Simulation summary

- 4H-carborundum [P6_3mc], Be_Si-Ge_Si, 4H polytype, charge -1, spin 1/2, on the hexagonal site of Si and the hexagonal site of Si, about C1 symmetry, nucleus: Ge with 4 C at 1.94 to 1.98 Å, part of the defect, 4.84 Å from the atom with the most spin: r2SCAN on HSE06 geometries CQ(⁷³Ge) 11.3 MHz, Voronoi atomic spin population ρ 0.011 electrons
- β-gallium sesquioxide, Be_Ga-Ge_Ga, charge +1, spin 1/2, on the Ga site with 4 O at a mean 1.84 Å and the Ga site with 4 O at a mean 1.84 Å, about C1 symmetry, nucleus: Ge with 4 O at 1.76 to 1.78 Å, part of the defect, 3.35 Å from the atom with the most spin: HSE CQ(⁷³Ge) -27.7 MHz, EFG asymmetry (Vxx − Vyy)/Vzz 0.25, Voronoi atomic spin population ρ 0.000 electrons
- rutile germanium(IV) oxide [P4_2/mnm], Mn_Ge, charge 0, spin 3/2, about D2h symmetry, nucleus: Ge with 6 O at 1.87 to 1.91 Å, 2.87 Å from the atom with the most spin, mean of 2 alike: PBEsol on HSE06 geometries CQ(⁷³Ge) 15.4 MHz, Voronoi atomic spin population ρ 0.008 electrons
- A-lanthanum sesquioxide, Ge_La-V_La, charge -1, spin 1/2, about C1 symmetry, nucleus: Ge with 4 O at 1.76 to 1.79 Å, part of the defect, 3.37 Å from the atom with the most spin: r2SCAN on HSE06 geometries (remark: this charge is never the stable one) CQ(⁷³Ge) -18.5 MHz, Voronoi atomic spin population ρ -0.002 electrons